WMo<sub>2</sub>S<sub>6</sub> (Cm), 2D form, 4-layer-thick film by r²SCAN+D3(BJ) (remark: doubtful) → ionisation energy 5.50 eV
Cd<sub>2</sub>HgSSe<sub>2</sub> (Cmc2<sub>1</sub>), (010) slab, film thickness 3.7 Å by r²SCAN → ionisation energy 5.74 eV
MgTeMoO<sub>6</sub> (P2<sub>1</sub>2<sub>1</sub>2), 2D form, 1 ML by HSE06 → ionisation energy 8.79 eV
yttrium tantalate (Pmn2<sub>1</sub>), (100) slab, film thickness 7.1 Å by GGA-PBEsol → ionisation energy 5.72 eV
aluminum thiophosphate (C2/m), 2D form, 2-layer-thick film by HLE16 → ionisation energy 7.83 eV
iron tetraphosphide, thin film exposing the (110) face, t ≈ 9 Å, outermost P atoms replaced with As by HSE12 → ionisation energy 5.61 eV
ordered K<sub>0.5</sub>Na<sub>0.5</sub>HgBr<sub>3</sub> (R-3), (11-20) slab, film thickness 14.2 Å by LDA → ionisation energy 6.83 eV
In<sub>3</sub>Al<sub>2</sub>N<sub>2</sub>P<sub>3</sub> (Imm2), (100) slab, film thickness 7.5 Å by r²SCAN+D3(BJ) → ionisation energy 5.14 eV
Si<sub>2</sub>Se, sulfur atom occupying a selenium lattice site (S<sub>Se</sub>) in a sheet, 1 out of 16 by SG4 → ionisation energy 4.62 eV
zinc-blende copper iodide, (110) slab, film thickness 8.4 Å by HSE06 → ionisation energy 5.61 eV [measured: CuI (F-43m): ionisation energy 5.2 eV]
HfSnPtSe<sub>6</sub> (Cm), 2D form, 2-layer-thick film by r²SCAN+D3(BJ) → ionisation energy 5.89 eV
K2CaBr4 (C2/m), (100) surface, 18.3 Å film by GAM → ionisation energy 5.78 eV
CuBi<sub>3</sub>O<sub>6</sub> (P2/m), (110) slab, film thickness 6.3 Å by GGA-PBEsol → ionisation energy 5.23 eV
HfSn2S4Se2 (C2/m), sheet, 3 layers by LDA → ionisation energy 6.11 eV
FrLi<sub>2</sub>As, thin film exposing the (010) face, thickness ≈ 14 Å, indices referred to the ordered cell, Ag substituted for the outermost Li by GGA-PBEsol → ionisation energy 3.06 eV
rubidium pentafluoroantimonate (Cmcm), (001) slab, film thickness 10.2 Å by r²SCAN → ionisation energy 6.41 eV